compound; symmetry; case; theory; remark; result
Ir6NiGa5; Immm; (001) surface, 12.7 Å film; DFT (PBEsol); -; "near-Fermi-level density of states (DOS, window half-width ≈ 0.2 eV) 0.628 states/eV per atom; spin polarisation in the vicinity of the Fermi level -6.18 %; max. atomic spin moment ms 0.367 μ_B"
(100) SrMg₂Ag₄ surface; No. 139; 3.6 Å film; HISS; doubtful; near-Fermi-level density of states (DOS, window half-width ≈ 0.2 eV) 0.442 states/eV per atom